Computed values

At the DFT-HSE06 level, gallium-site chromium in zincblende GaAs in F4̄3m (charge 0, spin 3/2, about C3v symmetry, nucleus: As with 4 Ga at 2.45 Å, 6.25 Å from the atom with the most spin, mean of 3 alike) (remark: the isotropic part lacks core polarization; in a test radical the isotropic part was over 25% off the all-electron value) shows a ⁷⁵As isotropic hyperfine coupling constant a_iso of 5.10 MHz and a ⁷⁵As anisotropic HFCC (A∥ − A_iso)/2 of -0.36 MHz.